La5NiAg4 [P4/mmm] by r²SCAN -> volume 26.5 Å^3/atom
KCu2Br2Cl [Cmcm] by r2SCAN+rVV10 -> hole eff. mass (c direction) 4.2 mₑ, hole effective mass along a 34 mₑ, m*h,b 34 mₑ